Computed values

crystal; symmetry; system; method; lowest optical-branch frequency at the BZ center (negative for an imaginary mode) [cm⁻¹]
Cu2 O1; R-3m; +2.4% strain along [1-100], no Poisson relaxation; PBEsol; 80.31
B4 N3 P1; P3m1; -; PBEsol; 216.6